Computed values

interstitial oxygen near the interface between amorphous Al₂O₃ and the underlying amorphous InGa₃Zn₂O₈, interface 1, 5.8 Å deep in a-InGa₃Zn₂O₈, charge +2 bonded to 1 O, charge -2 bonded to 1 Ga + 2 In + 1 Zn / HSE (remark: one site in one model; the defect moves or rebonds away from this site; this method missed its lab check; includes rebonding) / vertical trap level ET − EV(a-InGa₃Zn₂O₈) for charge +1 → 0: 3.63 eV / Franck-Condon shift in the final state of the +1 → 0 charge transition: 2.49 eV / configuration-coordinate difference ΔQ between the +1 and 0 charge states: 17.4 amu^½ Å
polar dissociation of an isolated NbF₅(AsH₃) molecule to NbF₅⁻ and AsH₃⁺ by electron impact / CCSD(T)//ωB97X-D3(BJ) (remark: not checked against measurements) / thermochemical threshold at 0 K: 8.19 eV
single W adatom at a type-A step edge (square microfacet) of Cu(111) / RPBE (remark: the adatom is metastable, as it's lower once it enters or rearranges the surface) / energy at the lower step edge relative to the terrace: -0.976 eV
splitting of CHCHCH* into co-products C₂H₂* and CH* on the (100) face of rhodium / r²SCAN+rVV10//rev-vdW-DF2 (remark: not checked against measurements) / ΔEr (each adsorbed species calculated separately): -0.81 eV
Si (Fd3̄m), Mg_i at the undissociated 60° dislocation core, Burgers vector 1/2⟨110⟩, line along ⟨110⟩, glide plane (111), core structure: glide set, with a 5/7 ring and its core atoms paired along the line, one defect per 15.4 Å of line / HSE06 on r²SCAN geometries (remark: the same calculation in r2SCAN missed its lab check) / binding energy to the dislocation (positive = attractive) at a Fermi level 0.23 eV above the VBM: 1.03 eV / binding energy to the dislocation (positive = attractive) at a Fermi level 0.73 eV above the VBM: 1.65 eV
SiH₄* → SiH₃* + H* on Si-terminated IrSi(011) (b < a < c) with 8.9 Cl nm⁻² preadsorbed, simulation cell of 1.57 nm² in the surface plane / rev-vdW-DF2 (remark: this method missed its lab check on clean surfaces' barriers) / intrinsic activation energy of the surface step, from the adsorbed reactant: 0.37 eV / reverse activation energy relative to the separately adsorbed products: 1.95 eV
Ir self-diffusion along the Σ11 (113)[1-10] symmetric tilt grain boundary in fcc Ir / r²SCAN (remark: this method missed its lab check) / vacancy formation energy Ev^f (Ir): 1.45 eV / SIA formation energy of Ir: 6.05 eV
4H-SiC, Sc_Si-C_Si complex, energetically preferred configuration in each charge state / HSE (remark: its two charges lie on unlike sites or axes; a charge isn't stable at this strain; not checked against measurements) / defect level E(+1/0) − Ev, (001) biaxial strain of +2%: -0.180 eV
Si2N2O (Cmc21), N on O's site next to O on N's site, charge -1, spin 1/2, about C1 symmetry, nucleus: N with 3 Si at 1.72 to 1.75 Å, 1.75 Å from the atom with the most spin, the higher in isotropic coupling's size of 2 such / HSE (remark: this charge is never the stable one) / local p-channel spin population (PAW-sphere projection): 0.037 electrons
GaAs (F4̄3m), fully relaxed (111)[11̄0] shear deformation / r²SCAN / frequency of the softest non-translational phonon mode in a small supercell under 28% shear strain (negative values denote imaginary modes): 1.27 THz
Si(OEt)4 adsorbed on bare hexagonal La2O3(0001), adsorbed as the whole molecule, 0.83 per square nanometre / r²SCAN+rVV10 (remark: not checked against measurements) / E_slab+ads − E_slab − E_ads,free: -2.45 eV
TiSi₂ (Cmcm), Reᵢ diffusion, cell edges ordered a < c < b / r²SCAN / local magnetic moment on Re in the transition state: 0 μB / transition-state relaxation volume: 28.9 Å3 / minimum Re-Si distance at the transition state: 2.29 Å / minimum Re-Ti distance at the transition state: 2.64 Å
a Ga vacancy with added 3 H near the interface of Al2O3 on GaN(0001), 3.4 Å into the GaN from interface 1, the Ga face, (0001), of GaN against Al2O3 / HSE (remark: one site in one model) / net spin moment, q = 0: 0.00 μB
α-Al2O3 (R-3c), Na on Al's site, charge -2, C3 symmetry, atom: the defect's Na, with 6 O as neighbours / r²SCAN / highest single-atom vibrational wavenumber with all other atoms frozen: 427 cm⁻¹ / Einstein-oscillator wavenumber ν̃_E for one atom vibrating along its second-stiffest axis in an otherwise rigid lattice: 425 cm⁻¹ / Einstein wavenumber along the softest principal axis (all other atoms fixed): 345 cm⁻¹
the gas-phase ion-pair formation e⁻ + Co(CO)2(NO)(PMe3) → Co(CO)2(NO)⁻ + PMe3⁺ + e⁻ / r²SCAN-D4//ωB97X-D3(BJ) (remark: not checked against measurements) / thermochemical threshold at 0 K: 7.67 eV
rock-salt AlN doped with 4.17 at.% Sb (cation basis), zero pressure, one Al₄₆Sb₂N₄₈ SQS / r²SCAN+rVV10 / volume per cation: 17.13 Å3
Ta(110) slab, initially bare, with O surface coverage of 6.5 atoms per square nanometre, reaction 1/2 O2(g) → O(surface), lateral cell area of 0.92 nm² / r²SCAN+rVV10 (remark: this method missed its lab check) / mean energy change of the reaction on going from zero to this coverage: -5.32 eV / mean differential reaction energy over the coverage step from 4.3 per nm² to this coverage: -5.15 eV
Mo(110), with half a layer of O in threefold hollows (2×1), O atom (in ClMoO2; bonded to Mo, and to 2 Mo of the surface) of the adsorbed product of the step MoO2Cl2 → MoO2Cl* + Cl*, coverage 0.89 per nm² / PBEsol ΔSCF on r²SCAN+rVV10 geometries (remark: not checked against measurements; the product may have lower forms) / O 1s binding energy shift relative to O bonded to Mo in gas-phase MoO₂Cl₂ (work function of the adsorbate-free surface added): -2.61 eV
amorphous 1:3:6 indium-gallium-zinc oxide, O atom (bonded to 1 In and 3 Zn; 3.34 Å from the defect) at an O vacancy (charge 0; the missing O was bonded to 1 Ga and 3 Zn; nearest metals Ga at 1.4 Å, Zn at 1.7 Å, Zn at 1.8 Å, Zn at 2.5 Å and Zn at 3.5 Å) / r²SCAN (remark: not checked against measurements; a learned potential made the glass; with the core hole its sign may differ) / initial-state O 1s core-level binding energy shift relative to the O average in the defect-free film: -0.22 eV / defect-induced initial-state shift in the O 1s binding energy of the same atom: 0.07 eV
interstitial Sb in amorphous Ta₄₀W₃₅Si₂₅, relaxation started from the biggest holes in the network, averaged over sites / PBEsol on r²SCAN geometries (remark: the same calculation in r2SCAN missed its lab check; a learned potential made the glass; single hops understate the barrier to diffusion) / lowest barrier for a single hop: 1.79 eV
amorphous Ga-Zn oxide (Ga:Zn = 5:1), Ga atom (neighbours O at 1.85, 1.89, 1.91 and 1.93 Å; nearest metal Ga at 3.05 Å; 3.97 Å from the defect) at an O vacancy (charge +2; the missing O was bonded to 3 Ga; nearest metals Ga at 1.9 Å, Ga at 2.8 Å, Ga at 2.9 Å, Ga at 3.1 Å and Ga at 3.6 Å) / r²SCAN ΔSCF (remark: not checked against measurements; a learned potential made the glass; includes a lasting rearrangement of the glass; without the cell's charged background, about 0.2 eV higher per unit of positive charge) / Ga 2p core-level binding energy shift relative to the Ga average in the defect-free film: 0.71 eV
pristine Ru(0001), loss peak (mostly the symmetric C-H stretch of CH2 bonded to C and three Ru) in the infrared difference spectrum (after less before, reacting groups only, field normal to the surface, 20 cm-1 line width) of the step Et* → CH2=CH2* + H* (earlier: Et is adsorbed alone), lateral cell size 1.0 nm² / r²SCAN+rVV10 (remark: not checked against measurements; the product may have lower forms) / IR band strength lost per cell, taken as that of one line with the same peak amplitude: 4.9 km/mol
surface-hydroxylated bixbyite-structured In₂O₃(111) bearing 3.4 bridge-bonded OH per nm², C atom (in C9H24HfN3; bonded to 3 H and N; C-N 1.46 Å; one of 2 alike) of the adsorbed product of the step O-H* + Hf(NEtMe)4 → O-Hf(NEtMe)3* + HNEtMe, surface coverage 0.56 nm⁻² / HSE06 ΔSCF on r²SCAN+rVV10 geometries (remark: not checked against measurements; the product may have lower forms) / carbon 1s core-electron binding-energy shift relative to C bonded to 3 H and N in gaseous Hf(NEtMe)4, averaged over 4 such atoms: -1.08 eV
hydroxylated wurtzite ZnO(0001), with 5.6 bridging OH per nm², ordered monolayer of the silanetriol C10H7F17O3Si (O-H* + R-Si(OH)3 → O-Si(OH)2R* + H2O, R = 1H,1H,2H,2H-perfluorodecyl), 2.22 molecules per nm², 2 per cell / rev-vdW-DF2 (remark: this kind of calculation missed its lab check; the polar slab has an unscreened field; such tilts were far too large; the silanes aren't cross-linked; protons moved, so the layer isn't quite the equation's product; includes a rearrangement of the surface) / average chain tilt angle with respect to the surface normal: 56 degrees
monoclinic ZrO₂, Cd_Zr, net spin moment: 1 μB for charge +1, 0 μB for charge 0 / r²SCAN (remark: the same atoms are lower as another defect; from an extrapolated curve; such values missed their lab check) / structural relaxation energy of the q = +1 state from the atomic positions of the q = 0 state: 0.64 eV / Huang–Rhys factor on the q = +1 potential energy surface, starting from the q = 0 structure: 16
a-ZrSiO₄, reaction Si-O + NH3 → Si-NH2 + H-O of one molecule with one Si-O bond, reacted configuration for one typical 1.64 Å bond, starting first shell of attacked Si: 4 O, of departing O: 2 Si, starting angle at O 120° / r²SCAN+rVV10 (remark: a learned potential made the glass; other bonds change too) / Bader charge on the attacked Si atom: 3.21 e / AIM charge on the departing oxygen atom: -1.46 e / AIM charge on the nitrogen atom from the reactant molecule: -1.70 e / atoms-in-molecules (AIM) net charge of the transferred hydrogen: 0.65 e
amorphous In-Ga oxide (In:Ga = 2:1), O atom (bonded to 2 In and 1 Ga; 3.46 Å from the defect) at an O vacancy holding one H (charge -1; as H on metal; the missing O was bonded to 1 In and 2 Ga; nearest metals In at 1.5 Å, Ga at 2.1 Å, Ga at 2.1 Å, In at 3.2 Å and Ga at 3.4 Å) / r²SCAN (remark: such values missed their lab check; a learned potential made the glass; the structure isn't a minimum in HSE06; it may ionize in a larger cell; metals trap two of the electrons, and in HSE06 such forms are almost never as stable as charge +1) / ¹⁷O quadrupolar coupling constant C_Q: 4.57 MHz / quadrupolar asymmetry: 0.10
zinc-blende Si₀.₅Ge₀.₅ (F4̄3m), Oᵢ-Fᵢ complex, an ordered alloy, charge 0, spin 1/2, about Cs symmetry, nucleus: Si with 4 Ge at 2.39 to 2.40 Å, 5.95 Å from the atom with the most spin / PBEsol on HSE06 geometries (remark: this charge is never the stable one; sensitive to the k-mesh) / site spin magnetisation (Voronoi-cell integration): 0.017 electrons
Ni2Al3 (P-3m1), Au on Ni's site, rich limits set by the pure elements or spontaneous vacancies, ignoring other compounds / RPBE on r²SCAN geometries (remark: not checked against measurements) / defect formation energy of dissolved Au, Ni-rich chemical potentials, bulk Au reference: 0.71 eV / defect formation energy of dissolved Au, Al-rich chemical potentials, bulk Au reference: -0.78 eV
the reaction Al(C2H5)Cl2* → AlCl2* + C2H5* on Al-terminated NiAl(100) / harmonic transition-state theory on optB88-vdW//rev-vdW-DF2 (remark: the same calculation in rev-vdW-DF2 missed its lab check on barriers) / log10 of the forward rate constant in s⁻¹ at 200 °C: 5.8 / log10 of the forward rate constant in s⁻¹ at 300 °C: 6.8 / log10 of the forward rate constant in s⁻¹ at 400 °C: 7.6 / log10 of the reverse rate constant in s⁻¹ at 300 °C, per site at unit coverages: 7.1 / reactive sticking coefficient at 300 °C (log10): 0.0
the aqueous cleavage of the Si-O bond of Si(OH)3-OC(O)CH3 (a cluster model of deposited SiO2) by H3PO4, 3 further explicit waters, etchant at 1 mol/L, associative path / ωB97M-V/C-PCM//B3LYP-D4 (remark: this method missed its lab check) / maximum Gibbs energy rise from the reactants or any minimum to a later transition state at 25 °C: 29.1 kJ mol⁻¹ / log10 of the pseudo-first-order Eyring rate constant per bond in s⁻¹ at 25 °C and 1 mol/L etchant: 7.7
N(CH₃)₂ on the θ-CuAl₂(101) surface terminated by Al and Cu / r²SCAN+rVV10//rev-vdW-DF2 (remark: the same calculation in rev-vdW-DF2 missed its lab check) / E_f [CH₄(g)/NH₃(g)/H₂(g) reference]: 0.84 eV